DFT results

According to GGA-PBE, La$_2$Au$_6$SnSiAl$_2$ (space group C2/m) (remark: doubtful: the cell and its end members may not have kept one structure) has a mixing energy relative to LaAu$_3$SiAl and LaAu$_3$SnAl in the P2/m structure of 10.87 meV per atom.